Calculated properties

Crystal; Space group; Case; Method; Remark; Result
fluorite CoSi2(110) with a flat, clean surface; -; primitive surface cell; r²SCAN + Boltzmann transport; "this method missed its lab check on pure metals; the bare face reconstructs in a wider cell"; "1 - p (0 for a specular surface) 0.257; resistivity increase due to surface scattering times film thickness, per surface, for thick films, averaged over the direction of current flow 4.46 μΩ cm nm; (ρ_film − ρ_0)·t/2 for a thick film with two identical surfaces, j ∥ [1-10] 0.98 μΩ cm nm; (ρ_film − ρ_0)·t/2 for a thick film with two identical surfaces, j ∥ [001] 7.92 μΩ cm nm; non-specularity 1 − p of electron scattering, unrelaxed geometry (0 if specular) 0.234; thickness-normalized surface resistivity contribution, Δρ·t per surface, thick film, hypothetical perfectly diffuse surface 17.34 μΩ cm nm"
Hf2PbC; P63/mmc; r2SCAN structure; r²SCAN with spin–orbit coupling + Boltzmann transport with a constant mean free path; not checked against measurements; "transverse Lorentz-force magnetoresistance Δρ/ρ (mean over three axes, B × MFP = 100 T nm) 2.9 %; transverse Lorentz-force magnetoresistance Δρ/ρ (mean over three axes, B × MFP = 1000 T nm) 91 %; orbital contribution to the longitudinal magnetoresistance at Bλ = 100 T nm, averaged over x, y and z 0.53 %; orbital contribution to the longitudinal magnetoresistance at Bλ = 1000 T nm, averaged over x, y and z 13 %"
amorphous In-Ga oxide (In:Ga = 1:1); -; "O atom (bonded to 2 In and 1 Ga; 1.60 Å from the defect) at interstitial H (charge +1; as a hydroxyl; nearest metals Ga at 2.5 Å, Ga at 2.7 Å, In at 2.7 Å, In at 2.7 Å and Ga at 2.8 Å)"; LAK on r²SCAN geometries; "such values missed their lab check; a learned potential made the glass"; ¹⁷O quadrupolar coupling constant C_Q 2.76 MHz
the gas-phase reaction TiCl3(NHtBu) → TiCl3 + NHtBu; -; -; CCSD(T)//PBE0-D3(BJ); not checked against measurements; BDE_298 340.9 kJ/mol
OH-terminated amorphous InGaZnO4 (6.9 OH nm⁻²); -; reaction MoO2Cl2 → MoO2Cl* + Cl*, 1.16 nm² cell, gas at 10 Pa; transition-state theory on r²SCAN+rVV10; "this method missed its lab check on sticking probabilities; no saddle was found; one patch of a glass that a learned potential made; the adsorbed molecule has a nearly broken bond; the slab has a lower form"; log10 of forward reaction events per site per second at 250 °C, disregarding the reverse reaction 4.2
Ti(CH3CH(CH3)O)3(NH3) adsorbed on N/Ti-terminated TiN(100); -; -; rev-vdW-DF2; -; "net adsorbate charge (Bader partitioning of the electron density) -0.28 e; adsorption-induced work function change at a coverage of one adsorbate per 1.34 nm² -1.03 eV; highest adsorbate normal-mode frequency (harmonic approximation) 3377 cm⁻¹"
gas-phase reaction [GaF]2 → 2 GaF; -; -; r²SCAN-D4//PBE0-D3(BJ); -; heat of dissociation at 298 K 95.1 kJ/mol
Mo at the Σ5 (310)[001] symmetric tilt grain boundary in fcc Cu; -; substituting for Cu, 1.24 solute atoms per nm²; r²SCAN + Landauer transport; "this method missed its lab check on pure metals' clean boundaries; what a magnetic solute adds depends strongly on the functional; the functionals differ on the solute's moment; may not be converged"; "ΔRA relative to the clean boundary 0.223 fΩ m²; area-normalized resistance 0.375 fΩ m²; average reflection probability R 30.0 %; Landauer conductance per unit area 0.8001 ×10¹⁵ S/m²"
a-InZnO (In:Zn = 1:5); -; Zn atom (bonded to 4 O at 1.93 to 2.10 Å), defect-free, quenched sample 2; LAK on r²SCAN geometries; "such values missed their lab check; a learned potential made the glass; the sign means little, as η is near 1"; electric quadrupole interaction constant C_Q(⁶⁷Zn) -16.7 MHz
S-decorated O vacancy near the interface of amorphous SiO2 on amorphous InGaZnO4 (interface model 2); -; 1.7 Å into the amorphous SiO2 from interface 1; DFT-HSE06; "one site in one model; this method missed its lab check"; isotropic S-33 hyperfine coupling constant of the atom with the largest spin density, charge state +1 25.1 MHz
Rh_5 on θ-TaN(0001) terminated by 1 ML NH at the next N sites; -; lowest form found, unreacted with the surface; DFT-PBEsol; "the same calculation in r2SCAN+rVV10 missed its lab check; rests on an intact structure that is metastable against reacting with the surface; an idealized termination"; "energy to remove one atom from the cluster as an isolated adatom 2.41 eV; fragmentation energy into adsorbed clusters of 3 and 2 atoms 3.77 eV"
thermal ALD cycle Nb(CH3O)5 → purge → SiH4 → purge for NbSi2 on the Si-terminated (10-12) surface of NbSi2; -; doses: 10 Pa for 2 s then 100 Pa for 10 s, with 5 s purges; a mean-field microkinetic model on r²SCAN+rVV10//rev-vdW-DF2 (worse than guessing on published processes); "this model missed its lab check; growth from the precursor alone may be false; the model has no sink for the precursor's carbon, so any that stays limits growth; saturation is unsure, as dense layers rebuild the surface; no growth of NbSi2, with solid SiO2 favoured; that may be false, as this functional puts deposition too far uphill; not yet steady; a gap in growth may be false, as a full layer can jam in the model"; "net Nb deposition per ALD cycle at 300 °C 0.00 atoms/nm²; net Si deposition per ALD cycle at 300 °C 0.0065 atoms/nm²"
antipolar orthorhombic (Pbca) ZrO2 with Gd on 6.25% of the cation sites and compensating vacancies on 1.56% of the O sites; -; clamped to the polar phase's (111) plane at +1% biaxial strain, in its own lowest orientation, one quasi-random Zr30Gd2O63 cell; r²SCAN+rVV10; -; "cell volume normalized per cation site 34.53 Å^3; average in-plane normal stress, (σ_1 + σ_2)/2, tension positive 3.9 GPa"
amorphous SiOCN with 11% H (modelled as Si40O40N18C10H14); -; reaction Si-O + H2 → Si-H + H-O of one molecule with one Si-O bond, lowest found in a search over such bonds; r²SCAN on r²SCAN+rVV10 geometries; "the same calculation in r2SCAN+rVV10 missed its lab check on reaction energies; the glass is a bond-switching model"; energy change on reaction, starting from the free gas and the gas-free glass (negative when favoured) 0.11 eV
interstitial C at the (101) twin boundary in C54 TiSi2; -; one solute atom per 0.80 nm², with a the shortest axis and c the longest; DFT-r2SCAN; not checked against measurements; E_seg at the most stable site, relative to a bulk TiSi2 interstitial site (negative = bound) -1.05 eV
beta-Ga2O3; -; Cu interstitial defect (Cu(i)), charge +1, no free-carrier scattering, 1e20 defects/cm³, averaged over directions; HSE06 (partly with r²SCAN force constants) + T-matrix and Boltzmann transport; "the same calculation in r2SCAN missed its lab check on dopants that give free carriers; the defect's scattering is probably a little low"; phonon thermal conductivity at room temperature including only the defect's force-constant perturbation and not its mass 14.4 W/mK
gaseous Ni(CO)3(OH2); -; name: aquatricarbonylnickel; binary-encounter-Bethe (BEB) theory on Hartree-Fock orbitals with an ωB97M-V threshold; "not checked against measurements; its ionization threshold is unsure; Hartree-Fock's electronic state may differ from DFT's"; "total electron impact ionisation cross-section at 8 eV 0.0314 Å²; total electron impact ionisation cross-section at 10 eV 0.202 Å²; total electron impact ionisation cross-section at 12 eV 0.495 Å²; total electron impact ionisation cross-section at 15 eV 1.04 Å²; total electron impact ionisation cross-section at 20 eV 2.64 Å²; total electron impact ionisation cross-section at 30 eV 6.58 Å²"
Si; -; Pt interstitial defect (Pt(i)), charge +1, spin 1/2, about C2h symmetry, nucleus: Si with 4 Si at 2.36 to 2.37 Å, 5.96 Å from the atom with the most spin, mean of 4 alike; DD-PBE0 on HSE06 geometries; probably depends on the cell's size; integrated spin magnetization in the atom's Voronoi volume 0.012 electrons
bare (110) face of tungsten; -; "reaction MoO2Cl2 → MoO2Cl2* (between the inhibitors) at a full inhibitor layer of butylphosphonic acid (bound by BuPO3H2 → PC4H10O3* + ½ H2; 5.4 per nm²), less one molecule per cell,, 1.48 nm² cell"; r²SCAN+rVV10; "not checked against measurements; the inhibitors move aside, over an unknown barrier; the reference layer relaxed to a lower form"; E(adsorbed products) − E(separated reactants) -3.44 eV
non-crystalline HfAl2O5; -; reaction Al-O + HF → Al-F + H-O of one molecule with one Al-O bond, at one 1.84 Å bond picked as typical, with the attacked Al bonded to 6 O, and the leaving O to 3 Al at angles of 98° and 105° to the bond; r²SCAN+rVV10; "a learned potential made the glass; other bonds change too; the molecule splits at another bond first; the attacked bond doesn't fully break"; ΔZPE of reaction (vs. free molecule + bare glass) 0.13 eV
RuAl; Pm-3m; substitutional Sb on the Al site (Sb(Al)); RPBE + defect scattering theory; not checked against measurements; Δρ_0/c in the dilute limit 0.430 μΩ cm per at.%
gas-phase reaction NbBr → Nb + Br; -; -; PBE0-D3(BJ); -; "Nb-Br bond distance to the departing ligand in the reactant complex 2.437 Å; Σ(Wiberg-Mayer bond orders) to the leaving ligand 1.08; relaxed stretching force constant of the bond being broken 194 N/m; Bader charge of the leaving ligand in the reactant -0.60 e; unrelaxed electronic dissociation energy 385 kJ/mol"
bare Ge(001)-(2×1) surface, biaxial strain −3.0%; -; reaction BH3(g) → BH2* + H* (dissociative adsorption) at the two atoms of one dimer (bare Ge and bare Ge), 2.41 nm² cell; RPBE//r²SCAN+rVV10; "not checked against measurements; other bonds change too"; reaction energy from separated reactants to product -0.79 eV
C absorbed interstitially just under the (100) surface of Rh; -; 1.7 C atoms/nm², most stable site 2.15 to 4.3 Å deep; rev-vdW-DF2; -; "lowest of the three vibrational frequencies of C (host atoms fixed) 536 cm⁻¹; C vib. freq. (fixed host, 2nd highest of 3 modes) 569 cm⁻¹; ν_max(C) (highest of 3 modes, fixed host) 574 cm⁻¹"
bimolecular gas-phase exchange WOCl4 + Al(CH3)3 → WO(CH3)Cl3 + Al(CH3)2Cl; -; -; PW6B95-D3(BJ)//ωB97X-D3(BJ); not checked against measurements; relative enthalpy ΔH of the singlet TS in step 2 of 2 at 298 K (separated reactants as zero) -35.4 kJ/mol
SrAs3; C2/m; r2SCAN structure, axes c < b < a; r²SCAN + Boltzmann transport with a constant mean free path; "this method missed its lab check; without dispersion, so weakly bound layers or chains may lie too far apart; its Fermi surface is small, so slight doping could change this greatly; the mean Hall coefficient's sign depends on the scattering that is assumed; the bands' parts of the mean Hall coefficient nearly cancel, so unequal scattering could change even its sign; so anisotropic that a polycrystal's value can lie far from the mean"; direction-averaged initial slope dρ_H/dB of the ordinary Hall resistivity at 295 K (negative if electron-like) -16.7 ×10⁻¹⁰ m³/C
gaseous iBu; -; name: isobutyl radical; binary-encounter-Bethe (BEB) theory on Hartree-Fock orbitals with an ωB97M-V threshold; -; total electron-impact ionization cross section at the peak 10.8 Å²
gaseous HfCl4(C2H4)⁺; -; doublet, in loosely held pieces, cation of: tetrachloro(ethylene)hafnium; ωB97X-D3(BJ); DFT may falsely share the charge between the ion's pieces; "d_min(Hf–Cl) 2.283 Å; d_min(Hf–C) 3.930 Å"
the reaction CH3NCCH2* → CH2CNCH2* + H* on Si-terminated IrSi(011) (axes b < a < c); -; -; rev-vdW-DF2; not checked against measurements; reaction energy at infinite separation of the adsorbed species 0.80 eV
gaseous La(NH2)2⁺; -; singlet, cation of: diamidolanthanum; ωB97X-D3(BJ); -; "net atomic charge of lanthanum in the Hirshfeld scheme 1.37 e; stockholder (Hirshfeld) charge on each amido group -0.18 e"
Be interstitial in hydrogenated amorphous silicon carbonitride (a-SiCN:H, 39 at.% H); -; charge 0, mean over cells; DFT-r2SCAN; "not checked against measurements; the glass is a bond-switching model; a lower path may be missing"; effective migration barrier over 10 Å, measured from the lowest site 3.72 eV
NiSi; Pnma; stoichiometric crystal; RPBE + transition-state theory with r²SCAN vibrations; "the same calculation in r2SCAN missed its lab check on diffusion in compounds; a lower path may exist"; "activation energy for net-transport (not tracer) diffusion of Ni along the b axis at 300 °C 3.01 eV; log₁₀ of the b-axis Ni diffusivity for net mass transport (not the tracer diffusivity) in cm²/s at 100 °C -40.2; log₁₀ of the b-axis Ni diffusivity for net mass transport (not the tracer diffusivity) in cm²/s at 300 °C -26.1; log₁₀ of the b-axis Ni diffusivity for net mass transport (not the tracer diffusivity) in cm²/s at 400 °C -22.1"